[PBE0-D3(BJ)/SMD//B3LYP-D4] solution-phase reaction Sn(OH)₃(OSn(OH)₃) + H₃PO₄ = Sn(OH)₃(OP(O)(OH)₂) + Sn(OH)₄ (as written, in water), 1 mol dm⁻³ in pure water, undissociated forms, no explicit solvent (remark: checked against only a few measurements): ΔG at 25 °C = -16.9 kJ/mol
[PBE0-D3(BJ)/SMD//B3LYP-D4] reaction H₂O₂ + SiH₂(SiH₃)₂ → H₂O + SiH(OH)(SiH₃)₂ in aqueous solution, 1 mol dm⁻³ in pure water, undissociated forms, no explicit solvent (remark: checked against only a few measurements): ΔG at 25 °C = -393.0 kJ/mol
[LC-ωPBE-D3(BJ)/SMD//B3LYP-D4] reaction H₂O₂ + SiH(OH)₂(SiH₃) → H₂O + Si(OH)₃(SiH₃) in aqueous solution, 1 mol dm⁻³ in pure water, undissociated forms, no explicit solvent (remark: checked against only a few measurements): ΔG at 25 °C = -448.8 kJ/mol
[ωB97M-V/C-PCM//B3LYP-D4] the aqueous reaction SiF(NH2)3 + H3PO4 → NH3 + SiF(NH2)2(OP(O)(OH)2), undissociated molecules at 1 mol/L in pure water, no explicit solvent (remark: checked against only a few measurements): ΔG at 25 °C = -42.9 kJ/mol
[ωB97M-V/C-PCM//B3LYP-D4] reaction Si(CH₃)(OSiH₃)₃ + H₂O → Si(OH)(CH₃)(OSiH₃)₂ + SiH₃(OH) in aqueous solution, 1 mol dm⁻³ in pure water, undissociated forms, no explicit solvent (remark: checked against only a few measurements): ΔG at 25 °C = 5.9 kJ/mol
[r2SCAN-D4/SMD//B3LYP-D4] aqueous process yielding SiF₂(OH)(OS(O)₂(OH)) + SiH₃(OH) from H₂SO₄ + SiF₂(OH)(OSiH₃), 1 mol dm⁻³ in pure water, undissociated forms, no explicit solvent (remark: checked against only a few measurements): ΔG at 25 °C = 38.1 kJ/mol
[DLPNO-CCSD(T)/CBS//B3LYP-D4 plus ωB97M-V/SMD solvation] aq. reaction forming HfBr(OH)₃ plus Hf(OH)₄ from HBr plus Hf(OH)₃(OHf(OH)₃), 1 mol dm⁻³ in pure water, undissociated forms, no explicit solvent (remark: checked against only a few measurements): ΔG at 25 °C = -28.4 kJ/mol
[PBE0-D3(BJ)/SMD//B3LYP-D4] reaction HCl + GaCl₂(NH₂)(H₂O) → NH₃ + GaCl₃(H₂O) in aqueous solution, 1 mol dm⁻³ in pure water, undissociated forms, no explicit solvent (remark: checked against only a few measurements): ΔG at 25 °C = -8.3 kJ/mol